Calculated properties

r2SCAN+rVV10 gives polar orthorhombic (Pca21) HfO2 with Be on 3.12% of the cation sites and compensating vacancies on 1.56% of the O sites (clamped to the polar phase's (001) plane at -2% biaxial strain, in its own lowest orientation, one quasi-random Hf31BeO63 cell) an effective coordination number of Be of 3.0, a mean bond length of Be of 1.573 Å, an effective coordination number of Hf of 6.6, a mean bond length of Hf of 2.125 Å, an effective coordination number of O of 3.3 and a mean bond length of O of 2.100 Å.